First-principles data

Formula & Symmetry & Method & Remark & Highest optical phonon frequency at Γ [cm⁻¹] \\
\hline
rhombohedral La2CuZn & R3m, no. 160 & rVV10 & without LO-TO splitting & 180 \\
tetragonal SrCu2P4 & I4/mmm, no. 139 & PET-MAD-S 1.6 (machine-learned potential) & without LO-TO splitting & 468 \\